First-principles data

When a B atom (bonded to 3 Cl, and to O of the surface) of intact adsorbed BCl3 on Si(100)-(2×1), with one OH and one H on each dimer, and every OH on the same side of the row (coverage 0.85 per nm²) is calculated with r2SCAN+rVV10 (remark: at best metastable, as a reacted form is lower), the shortest B-Cl bond distance is 1.81 angstrom, the d_max(B–Cl) is 1.86 angstrom, the length of the B-O bond to the substrate is 1.52 angstrom and the z coordinate relative to the highest non-hydrogen atom of the slab without adsorbate is 1.1 angstrom.